Calculated properties

crystal & symmetry & system & method & result \\
\hline
γ-Ti3O5 & C2/c & - & BEEF-vdW & density of states within about 0.4 eV of the Fermi level 0.737 states/eV per atom \\
(11-20) TaSi$_2$C$_3$ surface & P3m1 & 8.5 Å thin film & r2SCAN meta-GGA & density of states within about 0.2 eV of the Fermi level 0.313 states/eV per atom \\
Y3CuAl3Ge2 & P-62m & (10-10) surface, 6.0 Å film & DFT (PBEsol) & mean distance to the nearest neighbour 2.696 Å; distance between the film's outermost nuclei 4.777 Å; shortest distance between two atoms 2.619 Å \\
Sc$_3$AsS$_2$ & P-3m1 & - & r2SCAN+SOC & volume 18.6 Å³ per atom \\